First-principles data

glassy Nb₂O₅, reaction Nb-O + H2S → Nb-SH + H-O of one molecule with one Nb-O bond, single representative site in the absence of the molecule, bond length 2.01 Å, bond angle 141° at O, nearest neighbors 5 O for the attacked Nb and 2 Nb for the leaving O
functional: r²SCAN+rVV10
remark: a learned potential made the glass
Bader charge of the attacked Nb: 2.82 e
Bader charge of the leaving O: -1.14 e